Simulation summary

Crystal, Space group, Case, Method, Remark, Result
single Pd atom on free-standing monolayer 1H-TaS2 with one S of the top layer substituted by O, -, -, RPBE on rev-vdW-DF2 geometries, the same calculation in r2SCAN+rVV10 missed its lab check, "binding energy at the global-minimum site with respect to the free atom, positive if bound 2.34 eV; ΔE_TS for atom permeation, referenced to the gas-phase atom 0.61 eV; ΔE at the most stable site, relative to an adatom on the defect-free sheet -0.04 eV; energy of the penetration transition state referenced to the adatom on the pristine sheet 2.91 eV"
"bare CoSi2(111), ending in a Si-Co-Si trilayer", -, "N atom (bonded to 2 H, and to Si and Co of the surface) of intact adsorbed NH2, coverage 0.91 per nm²", PBEsol ΔSCF on r2SCAN+rVV10 geometries, not checked against measurements, N 1s BE shift from N with 3 bonded H neighbors in NH3 vapor (WF of the adsorbate-free surface added) -1.49 eV
V_Si near the HfO2/Si(001) interface, -, "8.5 Å into the silicon beneath its HfO2-covered top (001) surface (interface 1), position bonded to 4 Si", HSE06, one site in one model; the defect moves or rebonds away from this site; not converged with the cell's size; this method missed its lab check, energy of the 0/-1 charge transition level above the valence-band maximum of silicon 0.63 eV; energy from the 0/-1 defect level up to the conduction band minimum of silicon 0.50 eV; (0/-1) charge transition level above the VBM of amorphous HfO2 2.90 eV; (0/-1) charge transition level below the CBM of amorphous HfO2 2.66 eV; energy of the -1/-2 charge transition level above the valence-band maximum of silicon 1.03 eV; energy from the -1/-2 defect level up to the conduction band minimum of silicon 0.10 eV
wurtzite-type AlN with calcium substituted on 25% and tantalum on 12.5% of the cation sites, -, "zero stress, one Al30Ca12Ta6N48 special quasirandom structure (SQS), single-domain", r²SCAN, not checked against measurements, "piezoelectric stress coefficient e33 1.97 C/m2; piezoelectric stress coefficient e31 -0.40 C/m2; piezoelectric stress coefficient e15 -0.28 C/m2; e31,eff of a substrate-clamped thin film -1.82 C/m2"
gaseous Ge(OMe)2, -, name: dimethoxogermanium, ωB97M-V without VV10//ωB97X-D3(BJ), -, dipole moment μ 1.41 D
SiCl* on Co/Si-terminated CoSi(100) with Si* preadsorbed at 16.2 nm⁻², -, in-plane cell area 1.17 nm², rev-vdW-DF2, this method missed its lab check on clean surfaces; the surface itself rearranges; the layer rearranges into a lower form than its reference; an adsorbed state may be short-lived; the layer is metastable, "formation energy E_f with respect to gaseous SiH4, HCl and H2 -1.79 eV; change in adsorbate binding energy from the clean surface (positive = weakened, negative = strengthened) -0.28 eV"
Si, -, "Te(Si)-F(i) pair, most stable geometry for each charge state", HSE06, "unreliable, as a carrier is only weakly bound", "P_min (q = 0), lowest principal value of the elastic dipole tensor P_ij (P > 0 for expansion) 9.6 eV; intermediate eigenvalue of the elastic dipole tensor in charge state 0 (positive for lattice expansion) 13.2 eV; maximum eigenvalue of the elastic dipole tensor P_ij for q = 0 (positive = expansive) 13.2 eV"
amorphous indium gallium zinc oxide with an atomic ratio of In:Ga:Zn = 4:1:1, -, "O atom (bonded to 2 In, 1 Ga and 1 Zn; 2.94 Å from the defect) at an O vacancy (charge +2; the missing O was bonded to 2 In, 1 Ga and 1 Zn; nearest metals Ga at 2.3 Å, In at 2.3 Å, In at 2.5 Å, Zn at 2.7 Å and In at 3.6 Å)", LAK on r2SCAN geometries, "such values missed their lab check; a learned potential made the glass; includes a lasting rearrangement of the glass; the sign means little, as η is near 1", ¹⁷O quadrupole coupling constant (C_Q) -2.80 MHz
hydroxyl-terminated α-Al2O3(0001) at a bridging OH coverage of 15.3 nm⁻², -, "Si atom (in Cl2HSi; bonded to H and 2 Cl, and to O of the surface) of the adsorbed product of the step O-H* + SiHCl3 → O-SiHCl2* + HCl, adsorbed at a surface density of 0.73 × 10¹⁴ per cm²", HSE06 ΔSCF on r2SCAN+rVV10 geometries, not checked against measurements; the product may have lower forms, Si 2p3/2 binding energy shift vs. gaseous SiHCl3 (reference Si bonded to H and 3 Cl) -2.78 eV
Cl at the Σ3 (112)[1-10] symmetric tilt grain boundary in fcc Rh, -, "substituting for Rh, 1.41 solute atoms per nm²", r²SCAN, -, shortest Cl–Rh interatomic distance 2.34 Å; net Bader charge of the Cl solute atom -0.39 e; extra boundary-normal displacement of the grains compared with the clean boundary (positive = expansion) 0.05 Å
the reaction CH3C(CH)CH2* → CH3C(CH)CH* + H* on Al/Ni-terminated NiAl(110), -, -, optB88-vdW//rev-vdW-DF2, not checked against measurements, reaction energy with each species adsorbed separately 0.07 eV
"one Ir adatom on unsupported graphene with a hexagonal hexavacancy, one whole carbon ring taken out", -, -, rev-vdW-DF2 on r2SCAN+rVV10 geometries, the same calculation in r2SCAN+rVV10 missed its lab check, "binding energy at the global-minimum site with respect to the free atom, positive if bound 9.18 eV; ΔE at the most stable site, relative to an adatom on the defect-free sheet -7.67 eV"
gaseous [GaF3]2, -, name: gallium trifluoride dimer, ωB97M-V//ωB97X-D3(BJ), "probably too low, as the hole spreads too widely", ionization energy without geometry relaxation 14.82 eV
uncovered (111) face of copper, -, "Mo atom (bonded to 5 Cl, and to 3 Cu of the surface) of intact adsorbed MoCl5, adsorbed at a surface density of 1.14 × 10¹⁴ per cm²", r2SCAN ΔSCF on r2SCAN+rVV10 geometries, not checked against measurements; about the mean of a spin-split line; less sure for a transition metal in a compound, "initial-state part of the Mo 3d5/2 shift (relative to Mo bonded to 6 C in gaseous hexacarbonylmolybdenum, after adding the adsorbate-free surface's work function) 1.03 eV"
reaction HfN* → Hf* + N* on Hf/N-terminated HfN(100), -, -, RPBE//rev-vdW-DF2, this method puts whole depositions too far uphill; the program warned about an electronic state, reaction energy with each species adsorbed separately 3.06 eV
gaseous Y(OH), -, name: hydroxoyttrium, binary-encounter-Bethe (BEB) theory on Hartree-Fock orbitals with an ωB97M-V threshold, not checked against measurements; Hartree-Fock's electronic state may differ from DFT's, σ_max (total electron-impact ionization) 7.88 Å²; position of the maximum in the electron ionisation cross-section 48 eV
CH2CHCH2 on IrAl(110) with mixed Al/Ir termination, -, in-plane cell area 1.02 nm², rev-vdW-DF2, not checked against measurements, "average formation energy per adsorbate at a coverage of 1.0 nm⁻², relative to gas-phase CH4 and H2 1.93 eV; average formation energy per adsorbate at a coverage of 2.0 nm⁻², relative to gas-phase CH4 and H2 1.89 eV; average formation energy per adsorbate at a coverage of 2.9 nm⁻², relative to gas-phase CH4 and H2 1.97 eV; average formation energy per adsorbate at a coverage of 3.9 nm⁻², relative to gas-phase CH4 and H2 2.01 eV; average formation energy per adsorbate at a coverage of 4.9 nm⁻², relative to gas-phase CH4 and H2 2.43 eV; average formation energy per adsorbate at a coverage of 7.8 nm⁻², relative to gas-phase CH4 and H2 3.37 eV"
zinc-blende AlAs, F-43m, "interstitial B, charge +1, no free-carrier scattering, 1e20 defects/cm³", HSE06 (partly with r2SCAN force constants) + T-matrix and Boltzmann transport, "the same calculation in r2SCAN missed its lab check on dopants that give free carriers; the defect's scattering is probably a little low; from a small supercell, whose images affect the defect strongly", lattice thermal conductivity κ_L at 300 K for a boundary mean free path of 20 nm 6.78 W m⁻¹ K⁻¹; lattice thermal conductivity κ_L at 300 K for a boundary mean free path of 100 nm 13.5 W m⁻¹ K⁻¹; lattice thermal conductivity κ_L at 300 K for a boundary mean free path of 1000 nm 21.9 W m⁻¹ K⁻¹
bare W(110), -, "reaction HfCl4 → HfCl3* + Cl* at a full inhibitor layer of 1-hexyne (bound by BuCCH → C6H9* + ½ H2; 5.4 per nm²), 1.48 nm² cell", r2SCAN+rVV10, "the inhibitors move aside, over an unknown barrier", QTAIM charge of the reacting Hf atom at the transition state 2.17 e; QTAIM charge of the reacting Cl atom at the transition state -0.66 e
elementary reaction MoCl5* → MoCl4* + Cl* on Si-terminated MoSi2(112) (tetragonal phase) at a preadsorbed Si coverage of 16.9 nm⁻², -, in-plane cell area 1.24 nm², harmonic transition-state theory on r2SCAN+rVV10//rev-vdW-DF2, "the same calculation in rev-vdW-DF2 missed its lab check on clean surfaces' barriers; the surface itself rearranges; the layer rearranges into a lower form than its reference; the layer has a lower arrangement that the search missed; counts from the reactant's rearranged layer; the top may be too high, as its layer is in a higher form than the reactant's; may be too fast, as any rise to the separated fragments isn't counted", log10 of the forward rate constant in s⁻¹ at 200 °C 4.1; log10 of the forward rate constant in s⁻¹ at 300 °C 5.7; log10 of the forward rate constant in s⁻¹ at 400 °C 6.8
gas-phase reaction Ir(MeCp)(CO)2 + H2 → IrH(CO)2 + MeCpH, -, -, transition-state theory on r2SCAN-D4//PBE0-D3(BJ), not checked against measurements; the saddle lies below the separated products; oxidative addition wasn't searched, "log10(k′/s⁻¹), with k′ the pseudo-first-order rate constant at 100 Pa co-reactant and 200 °C -11.8; log10(k′/s⁻¹), with k′ the pseudo-first-order rate constant at 100 Pa co-reactant and 300 °C -8.9; log10(k′/s⁻¹), with k′ the pseudo-first-order rate constant at 100 Pa co-reactant and 400 °C -7.1"
diffusion of the Rh self-interstitial in bulk RhAl, -, -, r²SCAN, this method missed its lab check, migration barrier E_m 0.55 eV
EtCOOH adsorbed on a free monolayer of MoS2, -, "adsorbed without dissociation, 0.72/nm²", rev-vdW-DF2//r2SCAN+rVV10, not checked against measurements, E_ad (negative values indicate attraction to the surface) -0.36 eV
"aqueous conversion of [Y(C6H4O2)(H2O)6]⁺ (square antiprismatic, singlet, ligand bound by 2 phenolic O) to [Y(C6H4O2)(H2O)6]⁺ (dodecahedral, singlet, ligand bound by 2 phenolic O)", -, "ligand, in any protonation state: catecholate", ωB97M-V/SMD//B3LYP-D4 with 12 explicit outer waters and a learned potential's vibrations, not checked against measurements; unsure by about 10 kJ/mol, ΔG⦵ at 25 °C 2.0 kJ mol⁻¹
5-layer stack of WS2 in AbA BcB CaC BcB CaC stacking, -, "stacking order: bottom → top, anions: uppercase", rev-vdW-DF2 with spin-orbit coupling, not checked against measurements, avg. ESP at layer 2 atoms minus avg. ESP at layer 1 atoms (bottom-up numbering) -51.7 mV; avg. ESP at layer 3 atoms minus avg. ESP at layer 2 atoms (bottom-up numbering) -59.7 mV; avg. ESP at layer 4 atoms minus avg. ESP at layer 3 atoms (bottom-up numbering) 59.1 mV; avg. ESP at layer 5 atoms minus avg. ESP at layer 4 atoms (bottom-up numbering) -67.9 mV
"CF adsorbed on hydroxylated m-HfO2(-111), 2.3 terminal + 2.3 bridging OH nm⁻²", -, "adsorbed without dissociation, 0.76/nm²", ωB97M-V//r2SCAN+rVV10, "not checked against measurements; at best metastable, as a reacted form is lower in r2SCAN+rVV10", E_ad (negative values indicate attraction to the surface) -2.00 eV
Si-terminated PtSi(011) slab (axes b < a < c) carrying adsorbed COOH, -, -, rev-vdW-DF2, -, nearest-neighbour C_ads–Si_surf distance 1.94 Å; d_max(O-C) within the adsorbate 1.36 Å; adsorbate O–H bond length 0.98 Å
TiSi2, No. 63, "H(i), additional low-energy H_i geometry, neighbours Si ×2 and Ti ×3, nearest pristine-lattice Si site at 1.77 Å", r2SCAN+rVV10 on rescaled r2SCAN geometries, not checked against measurements, ΔE without ZPE vs. the lowest-energy r2SCAN site (H next to 2 Si and 2 Ti) 0.10 eV
the gas-phase dissociative electron attachment e⁻ + tBuNHNH2 → NHtBu + NH2⁻, -, parent molecule: tert-butylhydrazine, ωB97M-V//ωB97X-D3(BJ), not checked against measurements, minimum energy thermochemically required for the reaction at 0 K 2.07 eV
aqueous half-reaction [SbOF2(OH)3]²⁻ + 2 H⁺ + 2 e⁻ ⇌ [SbF2(OH)3]²⁻ + H2O, -, -, ωB97M-V/SMD//B3LYP-D4 with 12 explicit outer waters, the method's mean absolute error on like measurements is 0.19 V; a species often fell apart among outer waters, standard reduction potential vs. SHE 0.50 V
oxygen vacancy in amorphous Ga–Zn–O (Ga:Zn = 5:1), -, "174-atom supercell, sample 4", HSE06 + transition-state theory with r2SCAN prefactors, a learned potential made the glass; not checked against measurements, "activation energy of diffusion for the defect in the +2 charge state, 100–400 °C 1.42 eV; log10 of the diffusion pre-exponential factor D_0 in cm²/s, charge state +2, 100 to 400 °C -1.6"
"2×1-reconstructed Si0.5Ge0.5(100) surface, one H per dimer atom", -, "etch step H2O2(g) → H2O (near the surface, with no covalent bond to it) + O (on the site's own Si and its neighbour Ge), with the surface's Si-Ge (the named bond) parted (the first reaction of H2O2 near the Si-Ge dimer bond of (*Ge)(*GeH)(*Si)SiH), Si site with initial d(Si–H) = 1.49 Å, d(Si–Si) = 2.36 Å, d(Si–Ge) = 2.40, 2.45 Å, 1.22 nm² supercell", transition-state theory on RPBE//r2SCAN+rVV10, r2SCAN+rVV10 missed its lab check on barriers; another bond may react more easily; one random arrangement of the alloy, "log10 of the pseudo-first-order rate constant in s⁻¹ per free site, from the gas at 1 Torr and 25 °C -11.0; log10 of the pseudo-first-order rate constant in s⁻¹ per free site, from the gas at 1 Torr and 250 °C -5.2; log10 of the pseudo-first-order rate constant in s⁻¹ per free site, from the gas at 1 Torr and 600 °C -1.9"